Calculated properties

Compound	Space group	Case	Method	Result
plutonium osmium silicide PuOs$_2$Si$_2$	I4/mmm	(1 0 0) face, 6.1 Å slab	LDA	density of states within about 0.2 eV of the Fermi level 2.360 states/eV per atom; spin polarisation near the Fermi level 74.26 %; largest spin moment on one atom 4.948 μB
Co-Cu-Sn compound CoCu$_3$Sn$_6$	P2$_1$/c	(0 0 1) face, 13.7 Å slab	PBEsol	density of states within about 0.2 eV of the Fermi level 0.446 states/eV per atom